Computed values

Compound & Symmetry & System & Functional & Remark & Result \\
\hline
gas-phase reaction YI2 → YI + I & - & - & a collision-limit estimate on CCSD(T)//PBE0-D3(BJ) & not checked against measurements & log10 of an upper bound on the high-pressure rate constant in s⁻¹ at 200 °C -21.9; log10 of an upper bound on the high-pressure rate constant in s⁻¹ at 300 °C -15.5; log10 of an upper bound on the high-pressure rate constant in s⁻¹ at 400 °C -10.9 \\
aqueous-phase scission of the silicon–oxygen bond in SiF$_3$-OSi(OH)$_3$ (a molecular model for SiO$_2$) by H$_2$SO$_4$ & - & 3 further explicit waters, etchant at 1 mol/L, its parts already together, an alternative to the lowest path found, associative path & ωB97M-V/C-PCM//B3LYP-D4 & this method missed its lab check; rough, as a constrained structure stands in for a saddle & ΔG‡(25 °C, largest rise from reactants or any earlier minimum) 71.8 kJ/mol \\
gas-phase reaction Ni(EtCp)2 → Ni(EtCp)(CH3) + cyclo[C(CH2)CHCHCHCH] & - & - & r2SCAN-D4//PBE0-D3(BJ) & the same calculation in ωB97M-V missed its lab check on main-group barriers; the saddle lies below the separated products; a bond opens before this saddle, over an unknown barrier & enthalpy of activation at 298 K for a single step 246.9 kJ/mol \\
single Ti-for-Si substitution in the terminating Co/Si plane of CoSi(100) & - & - & RPBE on rescaled rev-vdW-DF2 geometries & the same calculation in rev-vdW-DF2 missed its lab check on pure metals; the clean slab may be magnetic & substitution energy of Ti for Si relative to bulk Ti and bulk Si 0.20 eV \\
monoclinic hafnia & P2$_1$/c & complex of niobium substituting for hafnium and an oxygen vacancy defect ($\mathrm{Nb_{Hf}}$–$\mathrm{Vac_{O}}$), on the O site with 4 Hf neighbours at a mean 2.20 Å, net spin 0 μB at charge +1 and 1 μB at charge 0 & r2SCAN & such energies were too low in their lab check & vertical transition energy for radiative electron capture, initial charge state +1 0.62 eV; Franck-Condon photoionization energy for electron release from charge 0 2.20 eV \\
HF adsorbed on Si-terminated tetragonal MoSi2(112) & - & - & rev-vdW-DF2 & this method missed its lab check & E$_{ad}$ (negative = bound) -0.26 eV \\
rutile cell of 8 TiO$_2$ formula units with substitution of 1 Pb for Ti and 2 F for O & - & lowest arrangement found, stress-free, space group Imm2, the ideal rutile cell's axes a ≤ b, single domain at 0 K and fixed strain & r2SCAN+rVV10 with PBEsol's Born charges and ε∞ & this method missed its lab check; undoped rutile TiO2 comes out much too soft & large-signal permittivity along b over ±1 MV/cm 34.3; polarization change ΔP along b under a field of 1 MV/cm applied in the stiffer sense 2.94 μC cm⁻²; stored energy density U under an electric field of 1 MV/cm in the less polarizable sense along b 1.46 J/cm³; induced polarization ΔP at E = 1 MV/cm in the more polarizable sense of b 2.96 μC cm⁻²; ESD at 1 MV/cm along b (softer bias polarity) 1.48 J/cm³ \\
the reaction Al(C2H5)3I* + TiI3* → Al(C2H5)2I* + Ti(C2H5)I3* on Al-terminated Al3Ti(110) & - & - & harmonic transition-state theory on RPBE//rev-vdW-DF2 & the barrier may be too low, as DFT didn't follow the whole path & log₁₀(k$_1$/s⁻¹), forward step, per site with θ = 1 for each adsorbed reactant, T = 200 °C 2.4; log₁₀(k$_1$/s⁻¹), forward step, per site with θ = 1 for each adsorbed reactant, T = 300 °C 4.1; log₁₀(k$_1$/s⁻¹), forward step, per site with θ = 1 for each adsorbed reactant, T = 400 °C 5.2; log10 of the backward rate constant in site⁻¹ s⁻¹ at 300 °C and unit coverages 4.7 \\
alpha-aluminum oxide & R-3c & carbon substituting for oxygen ($\mathrm{C_{O}}$), charge 0, spin 1, about C2 symmetry, nucleus: O with 4 Al at 1.86 to 1.98 Å, 2.74 Å from the atom with the most spin, mean of 2 alike & r2SCAN on HSE06 geometries & in a test radical the isotropic part was over 25% off the all-electron value & a$_{iso}$(¹⁷O) -13.1 MHz; oxygen-17 anisotropic hyperfine constant b, defined by A∥ = a + 2b -3.37 MHz \\
reaction CH3* → CH2* + H* on Al-terminated RuAl(100) precovered with 7.4 CH3 per nm² & - & 1.07 nm² cell & harmonic transition-state theory on r2SCAN+rVV10//rev-vdW-DF2 & the same calculation in rev-vdW-DF2 missed its lab check on clean surfaces' barriers & log10 of the backward rate constant in site⁻¹ s⁻¹ at 300 °C and unit coverages 1.8 \\
polar Pca2₁ phase of Hf$_{0.5}$Zr$_{0.5}$O$_2$ with 6.25 cat.% Gd and compensating vacancies on 1.56% of O sites & - & (111) film at -2% biaxial strain, one quasi-random Hf15Zr15Gd2O63 cell, uniform polarization reversal with the polar and spacer layers swapping roles & LDA & the same calculation in r2SCAN+rVV10 missed its lab check; real films switch at far lower fields & forward intrinsic coercive field (maximum-slope estimate from the switching path) 7.4 MV/cm; theoretical intrinsic coercivity from the steepest slope of the polarization-reversal path, backward 5.7 MV/cm \\
clean Ru(0001) compared with amorphous HfO$_2$ with an OH density of 6.7 nm⁻² & - & initial uptake of HfCl4 after the inhibitor butanal (100 Pa; a layer with a one-molecule gap in each cell wherever it stays), precursor at 10 Pa & transition-state theory on rev-vdW-DF2//r2SCAN+rVV10 (no better than guessing on published processes) & this method missed its lab check on sticking probabilities; first steps on ideal surfaces, not a film's selectivity; one patch of a glass that a learned potential made; this approach missed its lab check on selectivity; uptake on HfO2 is rough; uptake on Ru(0001) may be too high & log10 of the ratio of the uptake rate on Ru(0001) to that on HfO$_2$ at 150 °C 0.0; log10 of the ratio of the uptake rate on Ru(0001) to that on HfO$_2$ at 250 °C 0.0; log10 of the ratio of the uptake rate on Ru(0001) to that on HfO$_2$ at 350 °C 0.0 \\
tetragonal (P42/nmc) Hf0.5Zr0.5O2 & - & clamped to the polar phase's (101) plane at +2% biaxial strain, in its own lowest orientation, one quasi-random Hf16Zr16O64 cell & r2SCAN+rVV10 & not checked against measurements; the tetragonal cell is distorted, and is tetragonal only on average & calculated band gap 4.81 eV \\
CH$_3$N(C)CH$_2$CH(CH$_2$)O* dissociation to CH$_3$N(C)CH$_2$CHCH$_2$* + O* at the (111) surface of nickel & - & - & RPBE//rev-vdW-DF2 & not checked against measurements & reaction energy for separately adsorbed reactants and products -0.68 eV \\
antipolar Pbca phase of ZrO$_2$ with Ca substituted on 3.12% of the cation sites and 1.56% of the O sites vacant for charge compensation & - & clamped to the polar phase's (111) plane at +1% biaxial strain, in its own lowest orientation, one quasi-random Zr31CaO63 cell & PBEsol & not checked against measurements & energy relative to the polar orthorhombic Pca2_1 film -4.2 meV per formula unit \\
aqueous half-reaction [CeO(H2O)6]²⁺ + e⁻ ⇌ [Ce(OH)2(H2O)5]⁺ & - & - & ωB97M-V/SMD//B3LYP-D4 with 12 explicit outer waters & the method's mean absolute error on like measurements is 0.19 V & standard electrode potential relative to the standard hydrogen electrode (SHE) 1.08 V \\
threefold-coordinated Si atom (neighbors Ge, O and Si) with S added near the interface of HfO$_2$/SiO$_2$ on Si$_{0.75}$Ge$_{0.25}$(001) biaxially strained to match Si & - & 0.6 Å into the Si0.75Ge0.25 from interface 1, the upper (001) face of Si0.75Ge0.25 against SiO2 & HISS & one site in one model; a lower structure may be missing; the passivant also bonds to other atoms; the defect moves or rebonds away from this site; the same calculation in HSE06 missed its lab check & (+1/-1) charge transition level above the VBM of Si$_{0.75}$Ge$_{0.25}$ 0.44 eV \\
SiO2 & P3121 & α-quartz structure, in hydrostatic tension & r2SCAN & the structure may change to another form before the highest stress & Si-O bond length (most elongated bond) at an average linear strain of 10% 1.698 Å; Si-O bond length (most elongated bond) at an average linear strain of 12% 1.725 Å; Si-O bond length (most elongated bond) at an average linear strain of 14% 1.753 Å; Si-O bond length (most elongated bond) at an average linear strain of 16% 1.781 Å; Si-O bond length (most elongated bond) at an average linear strain of 18% 1.810 Å; Si-O bond length (most elongated bond) at an average linear strain of 18.5% 1.828 Å \\
antipolar Pbca phase of Hf$_{0.5}$Zr$_{0.5}$O$_2$ with Y substituted on 6.25% of the cation sites and 1.56% of the O sites vacant for charge compensation & - & clamped to the polar phase's (111) plane at 0% biaxial strain, in its own lowest orientation, one quasi-random Hf15Zr15Y2O63 cell & HSE06 on r2SCAN+rVV10 geometries & not checked against measurements & HOMO energy relative to the polar Pca2_1 film, anion-aligned -0.10 eV; anion-aligned conduction band edge, with the polar Pca21 film's conduction band edge as zero 0.05 eV \\
diamond cubic Si & Fd-3m & Pt on Si's site next to Sn on Si's site, net spin 0 μB at charge 0 and 1 μB at charge -1 & HISS & the spin is unsure; such values missed their lab check & vertical transition energy for radiative electron capture, initial charge state 0 0.15 eV; Franck-Condon photoionization energy for electron release from charge -1 0.41 eV; E$_{em}$^vert (h⁺ capture, initial q = -1) 1.01 eV; vertical hole photoionization energy of the defect in charge state 0 1.27 eV \\
reduced-density amorphous InGaZnO$_4$ (ρ = 5.24 g cm⁻³) & - & O atom (bonded to 1 In, 1 Ga and 1 Zn; 3.53 Å from the defect) at an O vacancy (charge 0; the missing O was bonded to 1 In, 1 Ga and 1 Zn; nearest metals In at 1.4 Å, Ga at 1.4 Å, Zn at 2.6 Å, Zn at 3.4 Å and Zn at 3.5 Å) & r2SCAN & such values missed their lab check; a learned potential made the glass & C_Q(¹⁷O) 4.96 MHz; EFG asymmetry parameter η 0.17 \\
beta-silicon nitride & P6$_3$/m & native silicon interstitial ($\mathrm{Si_{i}}$), charge +3, spin 1/2, about Cs symmetry, nucleus: N with 3 Si at 1.74 to 1.76 Å, 1.74 Å from the atom with the most spin & PBEsol on HSE06 geometries & - & ¹⁴N isotropic hyperfine coupling constant 8.45 MHz; dipolar hyperfine coupling T of ¹⁴N (A∥ = A$_{iso}$ + 2T) 7.85 MHz; ¹⁴N nuclear quadrupole coupling constant -1.51 MHz; spin density integrated over the atom's Voronoi cell 0.143 electrons \\
gaseous CoF2(NH2)⁺ & - & sextet, cation of: amidodifluorocobalt & ωB97X-D3(BJ) & a ground state's spin is unsure & ZPVE 0.775 eV; smallest harmonic wavenumber 92 cm^-1; highest harmonic frequency 3538 cm^-1 \\
gaseous GeCl(NMe2) & - & name: chloro(dimethylamido)germanium & ωB97M-V without VV10//ωB97X-D3(BJ) & - & dipole moment μ 3.11 D \\
adsorbate-free Cu(111) & - & Cl atom (in ClIn; bonded to In) of reacted InCl3 (split into ClIn (on Cu) and 2 × Cl (on Cu)), coverage 1.14 per nm² & r2SCAN ΔSCF on r2SCAN+rVV10 geometries & not checked against measurements; other products may be lower; a charge-transfer final state, so the main line may lie higher & Cl 2p3/2 BE shift (after adding the work function of the surface without adsorbates, reference: Cl attached to In in InCl$_3$ vapor) -2.98 eV; final-state term of ΔBE(Cl 2p3/2) vs. Cl bonded to In in gas-phase InCl$_3$, after adding the work function Φ of the adsorbate-free surface -2.20 eV \\
gas-phase dissociation Me2SO2⁻ (in loosely held pieces) → CH3SO2 + CH3⁻ & - & parent molecule: dimethyl sulfone & ωB97M-V//ωB97X-D3(BJ) & not checked against measurements; the ion is at best metastable; a dipole-bound anion wouldn't show in this basis & ΔE$_{diss}$(0 K) 2.54 eV \\
clean Cu(111) compared with amorphous SiO$_2$ with an OH density of 4.1 nm⁻² & - & initial uptake of methoxo(methyl)bis(methylcyclopentadienyl)hafnium after the inhibitor butanethiol (100 Pa; a layer with a one-molecule gap in each cell wherever it stays), precursor at 10 Pa & transition-state theory on optB88-vdW//r2SCAN+rVV10 (no better than guessing on published processes) & r2SCAN+rVV10 missed its lab check on sticking probabilities; first steps on ideal surfaces, not a film's selectivity; one patch of a glass that a learned potential made; the reference surface relaxed to a lower form; the slab has a lower form; this approach missed its lab check on selectivity; uptake on Cu(111) is rough & log10 of the ratio of the uptake rate on Cu(111) to that on SiO$_2$ at 150 °C -30.2 \\
CH$_2$CHCH$_2$* → CH$_2$CCH$_2$* + H* on the Si-terminated NiSi$_2$(111) surface & - & - & harmonic transition-state theory on RPBE//rev-vdW-DF2 & - & log10 k$_{fwd}$ (s⁻¹) at 200 °C 0.0; log10 k$_{fwd}$ (s⁻¹) at 300 °C 2.4; log10 k$_{fwd}$ (s⁻¹) at 400 °C 4.1; log10 of the backward rate constant in site⁻¹ s⁻¹ at 300 °C and unit coverages 3.6 \\
vacuum-separated ZrO$_2$ (111) slab containing 8 cation planes and constructed from the non-centrosymmetric orthorhombic structure (space group Pca2_1) & - & polar axis c, in-plane lattice relaxed, with areas as cut, bare & r2SCAN+rVV10 & not checked against measurements; the k-mesh can miss a band edge & IP of the P+ surface 4.52 eV; IE of the P⁻ face 7.22 eV; χ (P⁺ surface) 2.83 eV; P− surface electron affinity 5.54 eV; calculated band gap (counting any surface states) 1.69 eV \\
bare NiSi(010), in the setting Pnma, whose b is the shortest axis & - & Si atom (bonded to 3 H, and to 2 Ni and Si of the surface) of intact adsorbed SiH3, coverage 0.89 per nm² & RPBE ΔSCF on r2SCAN+rVV10 geometries & its lab check passed, but had no case like this; the thin slab distorts; the surface is metastable, as it has a lower form; at best metastable, as a reacted form is lower & Si 2p3/2 XPS peak position on a Fermi-referenced binding-energy scale calibrated with one measured line 100.15 eV; Si 2p3/2 binding energy shift relative to the substrate peak 0.47 eV \\
aqueous-phase scission of the titanium–oxygen bond in Ti(OH)$_3$-OTi(OH)$_3$ (a molecular model for TiO$_2$) by HCl & - & 3 further explicit waters, etchant at 1 mol/L, its parts already together, a path on which the metal first binds the new group & ωB97M-V/SMD//B3LYP-D4 & this method missed its lab check; includes the metal's uptake of water; the metal may hold too few waters; forms with a further bridge, which can be much lower, were left out & Gibbs free energy change from the separated reactants to the product complex at 25 °C 22.9 kJ/mol \\
polar Pca2₁ phase of HfO$_2$ with 6.25 cat.% Co and compensating vacancies on 3.12% of O sites & - & stress-free, one quasi-random Hf30Co2O62 cell, single domain, axis 1 the long one and 3 along the polarization as counted from fluorite & r2SCAN+rVV10 & not checked against measurements & elastic modulus C44 85 GPa; elastic modulus C55 81 GPa; elastic modulus C66 118 GPa \\